Simulation summary

yttrium aluminum oxide (YAlO3) (space group Pnma, No. 62), +2.4% uniaxial strain parallel to [100] by HSE06 hybrid DFT → calculated smallest valence-to-conduction band gap at the same k-point 7.383 eV